Calculations on holmium tungsten oxide (Ho6WO12) (space group R-3) with r2SCAN, quasi-harmonic to first order yield an α_V/3 at 300 K (r2SCAN) of 8.2 ×10⁻⁶ K⁻¹, an average linear thermal expansion coefficient from 300 to 1000 K calculated with r2SCAN of 9.3 ×10⁻⁶ K⁻¹, a Grüneisen γ (300 K, r²SCAN) of 1.59 and an isochoric temperature derivative of pressure at 300 K from r2SCAN of 3.94 MPa/K.

Calculations on Sr2MnSi2O7 (space group P-421m) with r2SCAN, quasi-harmonic to first order yield an α_V/3 at 300 K (r2SCAN) of 9.4 ×10⁻⁶ K⁻¹, an average linear thermal expansion coefficient from 300 to 1000 K calculated with r2SCAN of 10.6 ×10⁻⁶ K⁻¹, a Grüneisen γ (300 K, r²SCAN) of 1.21 and an isochoric temperature derivative of pressure at 300 K from r2SCAN of 2.52 MPa/K.